Compound & Case & Method & Remark & Result \\
\hline
bare rutile SnO2(110) & ordered monolayer of the carboxylic acid C12H22O2 (R-COOH → RCOO* + H*, R = undec-10-enyl, H* on a surface anion), 4.66 molecules per nm², 2 per cell & rev-vdW-DF2 & this kind of calculation missed its lab check; sensitive to the slab's thickness; such changes were mostly too negative; not every molecule is bonded to the surface; protons moved, so the layer isn't quite the equation's product & change in work function on coating (the step in the vacuum level, with no band bending) -1.78 eV \\
clean hexagonal La$_{2}$O$_{3}$(0001) slab & ordered monolayer of the phosphonic acid C8H19O3P (R-PO(OH)2 → RPO3H* + H*, R = octyl, H* on a surface anion), 2.99 molecules per nm², 2 per cell & optB88-vdW on rev-vdW-DF2 geometries & this kind of calculation missed its lab check; such changes were mostly too negative; protons moved, so the layer isn't quite the equation's product; includes a rearrangement of the surface & change in work function on coating (the step in the vacuum level, with no band bending) -0.43 eV \\
(111) face of bare aluminum & ordered monolayer of the carboxylic acid C12H22O2 (R-COOH → RCOO* + ½ H2, R = undec-10-enyl), 4.15 molecules per nm², 2 per cell & rev-vdW-DF2 & this kind of calculation missed its lab check; such changes were mostly too negative; a thicker slab binds a little more weakly & change in work function on coating -1.28 eV \\
(0001) face of bare cobalt & ordered monolayer of the carboxylic acid C13H10O2 (R-COOH → RCOO* + ½ H2, R = biphenyl-4-yl), 4.76 molecules per nm², 2 per cell & rev-vdW-DF2 & this kind of calculation missed its lab check; such changes were mostly too negative & change in work function on coating -1.83 eV \\
hydroxylated α-Al2O3(0001), with 15.3 bridging OH per nm² & ordered monolayer of the aminosilane C10H12F5NSi (O-H* + R-SiMe2(NMe2) → O-SiMe2R* + HNMe2, R = pentafluorophenyl), 3.41 molecules per nm², 2 per cell & optB88-vdW on rev-vdW-DF2 geometries & this kind of calculation missed its lab check; such changes were mostly too negative; includes a rearrangement of the surface & change in work function on coating (the step in the vacuum level, with no band bending) 2.82 eV \\
clean RuAl(110) & ordered monolayer of the carboxylic acid C12H25NO2 (R-COOH → RCOO* + ½ H2, R = 11-aminoundecyl), 3.19 molecules per nm², 2 per cell & rev-vdW-DF2 & this kind of calculation missed its lab check; r2SCAN+rVV10's magnetism here may be an artefact; such changes were mostly too negative & change in work function on coating -1.85 eV \\
bare Ir(111) & ordered monolayer of the thiol C11H22S (R-SH → RS* + ½ H2, R = undec-10-enyl), 5.24 molecules per nm², 1 per cell & BEEF-vdW on rev-vdW-DF2 geometries & this kind of calculation missed its lab check; such changes were mostly too negative & change in work function on coating -1.76 eV \\
(110) face of bare tantalum & ordered monolayer of the alkyne C14H26 (R-C≡CH → RCC* + ½ H2, R = dodecyl), 3.72 molecules per nm², 2 per cell & rev-vdW-DF2 & this kind of calculation missed its lab check; such changes were mostly too negative & change in work function on coating -1.01 eV \\
(111) face of bare platinum & ordered monolayer of the alcohol C4H10O (R-OH → RO* + ½ H2, R = butyl), 3.75 molecules per nm², 1 per cell & rev-vdW-DF2 & this kind of calculation missed its lab check; such changes were mostly too negative & change in work function on coating -1.03 eV \\
clean GaN(10$\bar{1}$0) & ordered monolayer of the amine C6H7N (R-NH2 → RNH2*, R = phenyl), 4.06 molecules per nm², 2 per cell & rev-vdW-DF2 & this kind of calculation missed its lab check; such changes were mostly too negative; protons moved, so the layer isn't quite the equation's product & change in work function on coating (the step in the vacuum level, with no band bending) -0.77 eV \\
4H-SiC (0001) bearing a single OH on each uppermost Si atom & ordered monolayer of the silanetriol C11H26O3Si (O-H* + R-Si(OH)3 → O-Si(OH)2R* + H2O, R = undecyl), 3.49 molecules per nm², 2 per cell & r²SCAN+rVV10 on rev-vdW-DF2 geometries & this kind of calculation missed its lab check; on the hexagonally stacked one of this polytype's two terraces; such changes were mostly too negative; the silanes aren't cross-linked; the uncoated slab has two close forms, which differ in work function & change in work function on coating (the step in the vacuum level, with no band bending) 0.55 eV \\
clean β-Mo$_{2}$N(001) & ordered monolayer of the carboxylic acid C7H6O2 (R-COOH → RCOO* + ½ H2, R = phenyl), 3.69 molecules per nm², 2 per cell & optB88-vdW on rev-vdW-DF2 geometries & this kind of calculation missed its lab check; r2SCAN+rVV10's magnetism here may be an artefact; such changes were mostly too negative; noisy by about 0.05 eV & change in work function on coating -0.98 eV \\
clean NiAl(110) & ordered monolayer of the thiol C6HF5S (R-SH → RS* + ½ H2, R = pentafluorophenyl), 4.33 molecules per nm², 2 per cell & r²SCAN+rVV10 on rev-vdW-DF2 geometries & this kind of calculation missed its lab check; such changes were mostly too negative & change in work function on coating -0.12 eV \\
clean θ-TaN(0001) slab terminated in Ta & ordered monolayer of the thiol C10H5F17S (R-SH → RS* + ½ H2, R = 1H,1H,2H,2H-perfluorodecyl), 3.36 molecules per nm², 1 per cell & optB88-vdW on rev-vdW-DF2 geometries & this kind of calculation missed its lab check; such changes were mostly too negative; noisy by about 0.05 eV & change in work function on coating -0.56 eV \\
bare monoclinic ZrO$_{2}$(001) substrate & ordered monolayer of the sulfonic acid C18H38O3S (R-SO3H → RSO3* + H*, R = octadecyl, H* on a surface anion), 3.73 molecules per nm², 1 per cell & BEEF-vdW on rev-vdW-DF2 geometries & this kind of calculation missed its lab check; such changes were mostly too negative; the surface may rebuild to a lower form & change in work function on coating (the step in the vacuum level, with no band bending) -0.85 eV \\
(100) face of bare copper & ordered monolayer of the alcohol C8H18O (R-OH → RO* + ½ H2, R = octyl), 4.51 molecules per nm², 2 per cell & optB88-vdW on rev-vdW-DF2 geometries & this kind of calculation missed its lab check; such changes were mostly too negative; noisy by about 0.05 eV & change in work function on coating -1.48 eV \\